missing Al atom near the interface of an Al₂O₃ film on Al₀.₂₅Ga₀.₇₅N(0001), 6.0 Å into the Al₀.₂₅Ga₀.₇₅N from interface 1 (Ga-face (0001) Al₀.₂₅Ga₀.₇₅N against Al₂O₃), site bonded to 4 N by HSE06 hybrid DFT (remark: one site in one model; the defect moves or rebonds away from this site; this method missed its lab check) -> vertical transition level relative to the valence band maximum of Al₀.₂₅Ga₀.₇₅N, q = +4 → +3 0.89 eV, E(q = +3, geometry of q = +4) − E(q = +3, relaxed geometry) 0.72 eV, vertical transition level relative to the valence band maximum of Al₀.₂₅Ga₀.₇₅N, q = +3 → +4 -0.56 eV, E(q = +4, geometry of q = +3) − E(q = +4, relaxed geometry) 0.72 eV, mass-weighted atomic displacement on charge capture or emission, ΔQ (+4/+3) 1.8 amu^½ Å